Calculated properties

formula	symmetry	system	functional	longest Ti bond length in the first coordination shell [Å]	relative change in volume ΔV/V0 [%]
HfTi₂SiO₈	Cmm2	at 3 GPa	HSE06 hybrid DFT	2.028	-1.189